HSE06 + spin-orbit coupling predicts that the InxGa1−xAs (x = 0.1875)/In0.1875Al0.3125Ga0.5As interface, strained to In0.1875Ga0.8125As (110) has an electron barrier from the first layer into the second of 0.338 eV, a hole barrier from the first layer into the second of 0.175 eV, a theoretical first layer's gap of 0.980 eV and a theoretical second layer's gap of 1.49 eV.
a dielectric-dependent hybrid + spin-orbit coupling gives the KNbO3/LaScO3 interface, strained to KTaO3 (001) (remark: this method failed a lab check: barrier for electrons) an electron barrier from the first layer into the second of 3.24 eV.
HSE06 + spin-orbit coupling predicts that the GaAs1−xSbx (x = 0.6875)/GaAs1−xSbx (x = 0.4375) interface, strained to InP (001) has an electron barrier from the first layer into the second of -0.174 eV, a hole barrier from the first layer into the second of 0.213 eV, a theoretical first layer's gap of 0.652 eV and a theoretical second layer's gap of 0.690 eV.
HSE06 + spin-orbit coupling gives the AlP/GaP interface, strained to AlP (001) an electron barrier from the first layer into the second of 0.533 eV, a hole barrier from the first layer into the second of -0.634 eV, a theoretical first layer's gap of 2.25 eV and a theoretical second layer's gap of 2.15 eV. When the interface of AlP with GaP (zincblende) is measured, the valence band offset is 0.55 eV (GaP's edge is the higher).